binary-encounter-Bethe (BEB) theory on G0W0 levels//ωB97X-D3(BJ) gives gaseous HfMe(NMe2)2 (name: bis(dimethylamido)(methyl)hafnium) (remark: not checked against measurements) a total electron-impact ionization cross section at 50 eV of 25.9 Å², a total electron-impact ionization cross section at 70 eV of 26.9 Å², a total electron-impact ionization cross section at 100 eV of 25.8 Å², a total electron-impact ionization cross section at 200 eV of 20.1 Å², a total electron-impact ionization cross section at 500 eV of 11.7 Å² and a total electron-impact ionization cross section at 1000 eV of 7.03 Å².
r2SCAN+rVV10 gives the reaction Al-O + H2 → Al-H + H-O of one molecule with one Al-O bond in amorphous Al2SiO5 (at one 1.74 Å bond picked as typical, with the attacked Al bonded to 4 O, and the leaving O to 3 Al at angles of 100° and 129° to the bond, with the molecule beside it, before it reacts) (remark: a learned potential made the glass) a distance from the attacked Al to the leaving O of 1.77 Å, a distance from the attacked Al to the molecule's attacking H of 2.19 Å, a distance from the molecule's attacking H to the transferred H of 0.74 Å and a distance from the leaving O to the transferred H of 2.07 Å.
HSE06 gives the (Zr_Al + Hf_Al) complex in corundum (Al₂O₃) (charge -1, spin 1/2, about C1 symmetry, nucleus: Zr with 6 O at 2.08 to 2.23 Å, part of the defect and with the most spin) (remark: hardly checked against measurements for such a metal; the orbital term is left out, and may be large; the isotropic part lacks core polarization) an axial ⁹¹Zr hyperfine coupling b (A∥ = a + 2b) of 12.4 MHz.
PBEsol gives the band of the Si-O stretch of OH bonded to Si (mixed with the motion of the slab's own bonds; the lower in wavenumber of 2 such; 4 modes per cell) at the reacting site before the step O-H* + SiMe3(NMe2) → O-SiMe2(NMe2)* + CH4 on a-SiO₂ (4.1 OH/nm²) (cell area 1.5 nm²) (remark: one small patch, and a learned potential made the glass) a mean length of the stretching bonds of 1.632 Å.
optB88-vdW//rev-vdW-DF2 gives (CH₃)₂NNH₂(a) → N(CH₃)₂(a) + NH₂(a) on Rh(111) precovered with 7.9 × 10¹⁴ NH/cm² (surface cell area 1.01 nm²) (remark: the same calculation in rev-vdW-DF2 missed its lab check on clean surfaces' barriers; the layer rearranges into a higher form than its reference, and a lower one may exist; it binds differently on the clean surface) an energy of the transition state less that on the clean surface, both relative to the gas of 1.96 eV.
RPBE//rev-vdW-DF2 predicts that the reaction AlH(CH3)2* → AlH(CH3)* + CH3* on Al/Sc-terminated Al3Sc(111) precovered with 8.6 CH3 per nm² (1.16 nm² cell) has an activation barrier from the adsorbed reactant of 2.37 eV and an energy of the transition state relative to the gas-phase reactant of 2.40 eV.
LAK on r2SCAN geometries gives an O atom (bonded to 1 In, 1 Ga and 1 Zn; 2.99 Å from the defect) at an O vacancy holding one H (charge +1; as H on metal; the missing O was bonded to 2 In, 1 Ga and 1 Zn; nearest metals Ga at 2.1 Å, In at 2.2 Å, Zn at 2.3 Å, In at 2.9 Å and Ga at 3.5 Å) in amorphous In-Ga-Zn oxide (In:Ga:Zn = 2:3:1) (remark: such values missed their lab check; a learned potential made the glass) a quadrupole coupling C_Q of ¹⁷O of 3.86 MHz.
ωB97M-V/SMD//B3LYP-D4 gives In-O bond breaking in In(OH)₂(H₂O)-OSn(OH)₃ by aqueous H₃PO₄, as a cluster model of an oxide of In, Ga, Zn or Sn (IGZO, ITO and the like) (1 M etchant, 3 more waters treated explicitly, bond from the metal to the incoming group forms first) (remark: this method missed its lab check; includes the metal's uptake of water; the metal may hold too few waters; forms with a further bridge, which can be much lower, were left out) an electronic energy of the reactant complex relative to the separated reactants of -202.5 kJ/mol and an electronic energy of the first transition state relative to the separated reactants (In-O forms) of -195.3 kJ/mol.
HSE06 predicts that Cu on B's site in c-BN (net spin 2 μB at charge 0 and 1 μB at charge -1, in a metastable form at charge 0) (remark: the carrier changes its orbital on the way; such barriers missed their lab check, and real ones can be far lower) has a Marcus capture barrier (hole capture at charge -1) of 1.36 eV.
optB88-vdW//rev-vdW-DF2 predicts that MoOBr* → MoO* + Br* on the Si-terminated Mo₅Si₃(110) surface (remark: this method puts whole depositions too far uphill) has a reaction energy (each species adsorbed separately) of 0.18 eV.
CCSD(T)//ωB97X-D3(BJ) predicts that gaseous SiCpH2 (name: (cyclopentadienyl)dihydridosilicon) (remark: not checked against measurements) has an adiabatic electron affinity of 1.61 eV and an anion vertical detachment energy of 2.35 eV.
HSE06 gives Pd_Zn in OZn (charge 0, spin 1, about Cs symmetry, nucleus: Zn with 4 O at 1.96 to 1.98 Å, 3.16 Å from the atom with the most spin, mean of 2 alike) a quadrupole coupling eQVzz/h of ⁶⁷Zn of -4.37 MHz, a field-gradient asymmetry η of 0.33, a net spin on the atom (in its Voronoi cell) of 0.006 electrons, a net s spin on the atom (in its PAW sphere) of -0.001 electrons and a net d spin on the atom (in its PAW sphere) of 0.005 electrons.
r2SCAN gives Ge (Fd-3m) with Mg on 3.12% of the Ge sites (1.4×10²¹ cm⁻³) (periodic array of neutral dopants, at the undoped r2SCAN lattice, no spin-orbit coupling, conduction band edge taken at L) (remark: not checked against measurements) a shift on doping of the lowest level into which the valence band edge splits of -0.854 eV, a spectral weight of the lowest level into which the valence band edge splits of 14 %, a shift on doping of the second-lowest level into which the valence band edge splits of 0.324 eV and a spectral weight of the second-lowest level into which the valence band edge splits of 82 %.
rev-vdW-DF2 gives the band of the bend of NH bonded to two Si (mixed with the torsion of OH bonded to Si; the lower in wavenumber of 2 such; one mode per cell) at the reacting site before the step O-H* + SiMe3(NMe2) → O-SiMe3* + HNMe2 on (0001) surface of β-Si₃N₄ bearing 6.0 OH and 6.0 NH per square nanometer (cell area 1.5 nm²) (remark: not checked against measurements) an infrared intensity (per cell, field normal to the surface) of 6.6 km/mol.
ωB97M(2) with measured sublimation enthalpies gives the reaction Ru(dmpd)2(g) + 3 HCHO(g) → Ru(s) + 2 CH3CCH(g) + 4 C2H2(g) + 3 CO(g) + 6 H2(g) (dmpd: 2,4-dimethylpentadienyl) (remark: the same calculation in ωB97M-V missed its lab check) a reaction enthalpy at 298 K of 12.60 eV.
harmonic transition-state theory on r2SCAN+rVV10//rev-vdW-DF2 predicts that the reaction Ir(C2H4)2* → Ir(C2H4)* + C2H4* on Ir(100) (remark: the same calculation in rev-vdW-DF2 missed its lab check on barriers) has a log10 of the backward rate constant in s⁻¹ (300 °C, per site at unit coverages) of 9.0.
PBEsol predicts that monoclinic (P21/c) HfO₂ with La on 12.5% and Si on 6.25% of cation sites and compensating vacancies on 3.12% of O sites (zero external stress, random alloy modelled by one Hf₂₆La₄Si₂O₆₂ SQS) (remark: not checked against measurements; a more distorted form of the stress-free monoclinic phase is lower) has a mean optical permittivity of 4.77.
PBEsol on HSE06 geometries predicts that Sn on Hf's site next to interstitial Cu in monoclinic HfO2 [P21/c] (charge +2, spin 1/2, about C1 symmetry, nucleus: Cu with 4 O at 1.90 to 1.93 Å, 1 Sn at 2.53 Å and 1 Hf at 2.56 Å, part of the defect and with the most spin) (remark: transition-metal guests' couplings missed their lab check; the orbital term is left out, and may be large) has an axial ⁶³Cu hyperfine coupling b (A∥ = a + 2b) of -206 MHz.
RPBE-D3//r2SCAN+rVV10 predicts that CF adsorbed on silicon (100)-(2×1) with one OH and one H on every dimer, the OH groups lined up on the same side of the row (coverage 0.85 per nm², reacted: its C on 2 Si, inserted into a surface bond, and in the surface 1 Si-Si bond opened) (remark: not checked against measurements; the surface is metastable, as it has a lower form; other products may be lower) has a reactive adsorption energy from the gas (negative if exothermic) of -3.27 eV.
transition-state theory on r2SCAN+rVV10 gives one NH3 molecule in GeSe₂ with an amorphous structure (at the limiting aperture of a single model cell, centered 2.56 Å from the closest atom of the undeformed glass, with a nearest contact of 2.45 Å from diffusant H to network Se) (remark: not checked against measurements; a learned potential made the glass; a lower path may be missing; uncertain by an order of magnitude or more; a real film may be far more permeable) a log10 of the permeability in mol/(m s Pa) (that cell's, dilute gas, 200 °C) of -18.0 and a log10 of the permeability in mol/(m s Pa) (that cell's, dilute gas, 400 °C) of -17.2.
LAK on r2SCAN geometries gives an O atom (bonded to 1 In and 2 Ga; 3.51 Å from the defect) at interstitial H (charge +1; as a hydroxyl; nearest metals In at 2.7 Å, In at 2.7 Å, In at 2.8 Å, Ga at 3.0 Å and Ga at 3.4 Å) in In-Ga-O in the amorphous phase (In:Ga at. ratio 1:1) (remark: such values missed their lab check; a learned potential made the glass; the sign means little, as η is near 1) a quadrupole coupling C_Q of ¹⁷O of -4.01 MHz.
r2SCAN+rVV10 predicts that the etch step CH3Cl(g) → CH3 (on 1 Au) + Cl (on 3 Au) (CH3Cl breaking its C-Cl bond) on pristine Au(111) surface (1.16 nm² surface cell) (remark: not checked against measurements) has an adsorption energy before reaction (negative if bound) of -0.42 eV and a reaction energy (from the separated reactants to the product) of -0.43 eV.
RPBE on r2SCAN geometries gives interstitial Co in TiSi [Pnma] (remark: not checked against measurements) a solution energy (against bulk Co) of 1.48 eV.
HSE06 ΔSCF on r2SCAN geometries predicts that an O atom (neighbours Ga at 1.91 Å (which has 4 O), In at 2.11 Å (5 O), In at 2.26 Å (6 O), In at 2.30 Å (6 O)) in amorphous In-Ga-Zn oxide (In:Ga:Zn = 10:1:1) (defect-free, quenched sample 6) (remark: not checked against measurements; a learned potential made the glass) has a core-level O 1s binding-energy shift (relative to its element's mean in the defect-free film) of 0.45 eV.
r2SCAN gives an O atom (bonded to 2 Ga and 1 Zn; 2.70 Å from the defect) at interstitial H (charge -1; as a hydroxyl; nearest metals Zn at 2.2 Å, Zn at 2.3 Å, Ga at 2.4 Å, Ga at 2.5 Å and Zn at 2.6 Å) in Ga-Zn-O in the amorphous phase (Ga:Zn at. ratio 1:1) (remark: such values missed their lab check; a learned potential made the glass; metals trap two of the electrons; includes a lasting rearrangement of the glass; the sign means little, as η is near 1) a quadrupole coupling C_Q of ¹⁷O of -5.17 MHz and a field-gradient asymmetry η of 0.95.
PBEsol predicts that interstitial He at the 1/2⟨111⟩ edge dislocation in Nb [Im-3m] (Burgers vector 1/2⟨111⟩, line along ⟨112⟩, glide plane (110), one defect per 8.0 Å of line) has a distance from He to its nearest atom (in the bulk) of 1.99 Å and a Löwdin charge of He (in the bulk) of 0.24 e.
r2SCAN-D4/SMD//B3LYP-D4 gives the aqueous cleavage of the Si-O bond of Si-OH at a corner of the cage Si4O6, whose other corners bear H (a cluster model of SiO2) by water (helped by H3PO4) (3 additional explicit water molecules, 1 M etchant, associative mechanism) (remark: this method missed its lab check; in ωB97M-V/SMD it lies below a neighboring minimum, so is no barrier from that side) a Gibbs energy of the third transition state relative to the separated reactants (2 H transfers, 25 °C) of 35.1 kJ/mol.
r2SCAN-D4//ωB97X-D3(BJ) gives the gas-phase ligand exchange MgCp2 + AlCl3 → MgCpCl + AlCpCl2 (remark: not checked against measurements) a reaction enthalpy at 298 K of 10.1 kJ/mol.
transition-state theory on r2SCAN+rVV10 gives the etch step (*Si)2(*SiCl)GeCl + HCl(g) → (*Si)(*SiCl)GeCl2 + *SiH (HCl breaking the Ge-Si back bond) on dimerized Si₀.₅Ge₀.₅(100)-(2×1) with all dimer atoms singly capped by chlorine (central Ge with r(Ge–Cl) = 2.16 Å and r(Ge–Si) = 2.40, 2.41, 2.46 Å before reaction, scissile bond 2.41 Å, A_cell = 1.22 nm²) (remark: this method missed its lab check on barriers; a lower path may exist; one random arrangement of the alloy) a log10 of the rate of crossing the barrier in s⁻¹ (from the gas at 1 Torr, per free site, 25 °C) of -25.4, a log10 of the rate of crossing the barrier in s⁻¹ (from the gas at 1 Torr, per free site, 250 °C) of -13.2, a log10 of the rate of crossing the barrier in s⁻¹ (from the gas at 1 Torr, per free site, 600 °C) of -6.6, a log10 of the rate constant of crossing the barrier in s⁻¹ (from the adsorbed state, 25 °C) of -19.2 and a log10 of the rate constant of crossing the barrier in s⁻¹ (from the adsorbed state, 250 °C) of -6.2.
rev-vdW-DF2 predicts that Cl transfer to the surface (SiHCl₃* → SiHCl₂* + Cl*) on the Si-terminated NbSi₂(101̄2) slab with a preadsorbed I layer of 5.2 atoms nm⁻² (surface cell area 1.53 nm²) (remark: this method missed its lab check on clean surfaces' barriers) has a reverse activation barrier from the separately adsorbed products of 2.10 eV and an energy of the transition state relative to the gas-phase reactant of 1.06 eV.
transition-state theory on r2SCAN+rVV10 predicts that a single platinum adatom on silver (111) subjected to 3% in-plane biaxial compression (remark: not checked against measurements; only a scale, as the barrier is under 3 kT) has a rate per path of hopping in the easiest direction (25 °C) of 2e+11 s⁻¹, a rate per path of hopping in the easiest direction (100 °C) of 2.9e+11 s⁻¹, a rate per path of hopping in the easiest direction (250 °C) of 4.5e+11 s⁻¹ and a rate per path of hopping in the easiest direction (400 °C) of 5.8e+11 s⁻¹.
HSE06 predicts that the (Va_Ga + Sn_Ga) complex in AsGa (charge -1, spin 1/2, about C1 symmetry, nucleus: As with 3 Ga at 2.45 to 2.46 Å, with the most spin) (remark: probably depends on the cell's size; sensitive to the k-mesh; the isotropic part lacks core polarization; in a test radical the isotropic part was over 25% off the all-electron value) has an isotropic ⁷⁵As hyperfine coupling a of 399 MHz and an axial ⁷⁵As hyperfine coupling b (A∥ = a + 2b) of 156 MHz.